{"compound": "hexagonal FeSe", "space_group": "P63/mmc", "method": "MS2", "net moment [μB per atom]": 1.2}
{"compound": "CrNi2Pb3", "space_group": "I41/amd", "method": "DFT-PBE", "net moment [μB per atom]": 0.0}